Simulation summary

Within RPBE on rescaled r²SCAN geometries, the complex of two tantalum atoms replacing two copper atoms in Cu [Fm-3m, no. 225] (108-site cell, d_pair = 4.42 Å, site-to-site distance 4.37 Å, 2 host neighbors in common) (remark: the same calculation in r2SCAN missed its lab check on indium's pairs in Cu and Ag; the interaction reaches far, so further shells and periodic images may matter) is found to have a binding energy (positive for attraction) of 0.195 eV. Within r²SCAN, Y on Al's site in TiAl3 [I4/mmm] (the lowest of the inequivalent sites) (remark: not checked against measurements) is found to have an Y impurity formation energy, referenced to bulk Y and bulk Al of 1.49 eV. Within RPBE//rev-vdW-DF2, SiH3CH3 adsorbed on Si-terminated CoSi2(111) precovered with 1.3 iPr-amd per nm² (1.49 nm² cell, iPr-amd: N,N'-diisopropylacetamidinate) (remark: the same calculation in rev-vdW-DF2 missed its lab check on clean surfaces) is found to have a chemisorption or physisorption energy (negative if bound) of 0.17 eV. Within r²SCAN-D4/SMD//B3LYP-D4 with no outer waters, the aqueous conversion of [La(H3SiO4)2(H2O)6]⁺ (square antiprismatic, singlet, ligand bound by 2 O, protonated at O ×6) to [La(H3SiO4)2(H2O)4]⁺ (octahedral, singlet, ligand bound by 2 O, protonated at O ×6) (balanced by liquid water; ligand, in any protonation state: silicate) (remark: not checked against measurements) is found to have a standard-state Gibbs free energy change (25 °C) of 21.7 kJ/mol.